With r²SCAN+rVV10, we obtain for Cu3 Pa1 Te4 [P-43m] a formation energy of -0.25 eV atom⁻¹. With r2SCAN, we obtain for Al1 As3 Ir3 Pt2 Rb1 Zr3 [R3m] a formation energy of -0.90 eV atom⁻¹. Calculations on Cs3Ga7Ge6As4 [F-43m] with r²SCAN+rVV10 yield a formation energy of -0.33 eV atom⁻¹. Calculations on CuZnAsO4 [R3] with HSE06 yield a formation energy of -1.20 eV atom⁻¹. With r²SCAN+rVV10, we obtain for Hf3 Sr2 Zn7 [P3m1] a formation energy of -0.21 eV atom⁻¹. With HSEsol, we obtain for Bi1 Ga24 In8 P31 [R3m] a formation energy of -0.41 eV atom⁻¹. Calculations on La3 N8 Th2 Ti2 [I4mm] with r2SCAN yield a formation energy of -1.76 eV atom⁻¹. With r2SCAN, we obtain for Al1 In1 Rh1 Zr7 [P4/mmm] a formation energy of -0.39 eV atom⁻¹. Calculations on B3 O6 Y1 [P21/c] with r²SCAN+rVV10 yield a formation energy of -3.01 eV atom⁻¹. Calculations on CaHf31C16N16 [R3m] with r2SCAN yield a formation energy of -1.53 eV atom⁻¹. Calculations on Ag3 Mn1 Ni2 [Fd-3m] with r2SCAN yield a formation energy of 0.05 eV atom⁻¹. With r²SCAN+rVV10, we obtain for F3 Mg1 Tl1 [P63/mmc] a formation energy of -3.12 eV atom⁻¹. Calculations on half-Heusler ScAuSn with r2SCAN yield a formation energy of -0.85 eV atom⁻¹. With r2SCAN, we obtain for Ba1 Na1 O9 V3 [P-6c2] a formation energy of -2.68 eV atom⁻¹. Calculations on Hf2 N4 Th1 [Pnma] with r²SCAN+rVV10 yield a formation energy of -1.95 eV atom⁻¹. With r2SCAN, we obtain for LiCuP2O6 [C2/c] a formation energy of -2.06 eV atom⁻¹.